Mg2InNbN4 (space group Pmn21)
functional: r²SCAN
effective mass of holes in the a direction: 2.1 m_e
effective mass of holes in the c direction: 2.9 m_e
hole effective mass along the b axis: 5.0 m_e

Fr2SeCl6 (space group Fm-3m, #225)
functional: r2SCAN+rVV10
formation energy per atom: -1.42 eV per atom

L10 FePd
functional: r²SCAN
remark: metallic, and in good metals electrons carry most of the heat
electronic thermal conductivity at 300 K from the Wiedemann–Franz law (PBEsol): 320 W m-1 K-1
ratio of bulk modulus to shear modulus: 2.45
longitudinal wave velocity: 5.30 km/s
transverse acoustic velocity: 2.72 km/s
average speed of sound: 3.05 km/s
θ_Debye: 380 K
κph,min: 1.0 W m-1 K-1

Y10Sn3As3 (space group P-62m)
functional: r²SCAN
CIELAB lightness: 71
CIELAB a* (+ red, − green): 3
CIELAB b*: 1
C* value in CIELAB color space: 3

BaCuPuSe3 (space group Cmcm, #63)
functional: r2SCAN+rVV10
average net Bader charge per Ba atom: 1.45 e
average net Bader charge per Cu atom: 0.30 e
average net Bader charge per Pu atom: 1.69 e
average net Bader charge per Se atom: -1.15 e

Ba2LaBiO6 (space group C2/m, #12)
functional: HSE06
calculated smallest direct gap: 3.72 eV
calculated Eg^SOC: 3.46 eV
calculated spin-orbit-corrected direct band-gap energy: 3.76 eV
measured: optical gap 1.77 eV (monoclinic double perovskite, powder, diffuse reflectance)

ZrNiCu (space group Cmcm, #63)
functional: r²SCAN
occupation n_4d per Zr atom: 3.2
DOS-weighted average of E − EF over occupied Zr 4d states: -2.41 eV
occupation n_3d per Ni atom: 8.8
DOS-weighted average of E − EF over occupied Ni 3d states: -2.31 eV
occupation n_3d per Cu atom: 9.7
DOS-weighted average of E − EF over occupied Cu 3d states: -3.25 eV

KSrNb2O6F (space group Immm, #71)
functional: r2SCAN shifted to the HSE06 gap
refractive index n along [100] at λ = 589 nm: 1.95
refractive index at 589 nm for light polarized along b: 1.96
refractive index nc at 589 nm: 1.92

SrLaRu2O6 (space group Pmn21, #31), Ru-99 Moessbauer spectrometry
functional: r²SCAN
isomer shift at Ru nuclei with respect to a metallic Ru absorber: -0.48 mm/s
ruthenium nuclear quadrupole coupling e²Qq: 0.17 mm/s
Vzz(Ru): 2.23 ×10²¹ V/m²
ruthenium electric field gradient (EFG) asymmetry parameter: 0.97

Rb4CdCl6 (space group R-3c, #167)
functional: r2SCAN+rVV10
density of states effective mass for electrons: 0.50 m_e
NC (300 K): 8.9e+18 cm^-3
energy separation between the two lowest conduction bands: 0.74 eV
hole effective mass mp*: 8.2 m_e
hole DOS effective mass: 13 m_e
valence band effective density of states Nv at 300 K: 1.2e+21 cm^-3

C18H16FNO2 (space group P21, #4)
functional: r2SCAN+rVV10
calculated bandgap energy: 3.18 eV

CrHP2O7·7H2O (space group P-1, #2)
functional: r2SCAN+U+rVV10
calculated smallest direct gap: 4.10 eV